Ba2HfS2Se2 [I4/mmm, #139], -1.2% isotropic strain within the (001) plane by SG4 -> lowest Γ-point phonon frequency excluding acoustic modes (imaginary reported as negative) 43.17 cm⁻¹
SrCa3Cu [Pm-3m, #221] by DFT (PBEsol) -> average volume per atom 36.8 Å³/atom
OsTeSe [Pmn21, #31] by PET-OMat-S (machine-learned potential) -> lowest Γ-point phonon frequency excluding acoustic modes (imaginary reported as negative) 97.32 cm⁻¹, mean κ_lat (T = 300 K) 18.06 W/mK, orientation-averaged phonon thermal conductivity at 300 K for isotopically pure material 19.10 W/mK
Fr2AsCl5 [I4mm] by vdW-DF-cx -> theoretical VBM–CBM gap 3.00 eV